Calculated properties

amorphous SiO2 with 4.1 OH per nm², those unreacted O-H bonds that were held in place (3 per cell) around the step (O)2HfCl2* + H2O → (O)2HfCl(OH)* + HCl (earlier: HfCl4 binds at O-H and loses Cl as HCl, then the grafted group loses Cl as HCl to another O-H), 1.5 nm² cell; finite-field PBEsol (remark: not checked against measurements; one small patch, and a learned potential made the glass; each bond is taken as a local mode); pre-reaction IR intensity summed over their stretching modes, with the field perpendicular to the surface: 214 km/mol